Lu₃(SeO₃)₄F [P6₃, hexagonal] by r2SCAN meta-GGA -> shortest Se–O distance 1.67 Å, shortest Lu–O distance 2.19 Å, shortest Lu–F distance 2.28 Å
Sr₂FePdO₆ [R-3, rhombohedral] by r2SCAN+U -> shortest Fe–O distance 1.97 Å, shortest Pd–O distance 1.99 Å, shortest Sr–O distance 2.54 Å
spinel cobalt manganite by r2SCAN+U -> shortest Mn–O distance 1.93 Å, shortest Co–O distance 1.98 Å
AuAlS2 [R-3m] by r2SCAN meta-GGA -> shortest Au–S distance 2.30 Å, shortest Al–S distance 2.41 Å
rocksalt gallium nitride [Fm-3m, cubic] by r2SCAN meta-GGA -> shortest Ga–N distance 2.11 Å
Zn₂VO₄ [P4₁22, tetragonal] by r2SCAN+U -> shortest V–O distance 1.88 Å, shortest Zn–O distance 1.96 Å
Hf₆VSb₂ [P-62m, hexagonal] by r2SCAN meta-GGA -> shortest Hf–V distance 2.63 Å, shortest Hf–Sb distance 2.97 Å
CsYbCoS₃ [Cmcm, orthorhombic] by r2SCAN+rVV10 -> shortest Co–S distance 2.25 Å, shortest Yb–S distance 2.69 Å, shortest Cs–S distance 3.49 Å
USbSe [P4/nmm, tetragonal] by r2SCAN+rVV10 -> distance between nearest antimony atoms 2.96 Å, shortest U–Se distance 3.00 Å
KLiTiF₆ [P312, trigonal] by r2SCAN meta-GGA -> shortest Ti–F distance 1.87 Å, shortest Li–F distance 2.02 Å, shortest K–F distance 2.65 Å
AuScTe₂ [P-42₁m, tetragonal] by r2SCAN+rVV10 -> shortest Au–Te distance 2.78 Å, shortest Sc–Te distance 2.87 Å
magnesium indium oxide [Imma, orthorhombic] by r2SCAN meta-GGA -> shortest In–O distance 2.07 Å, shortest Mg–O distance 2.11 Å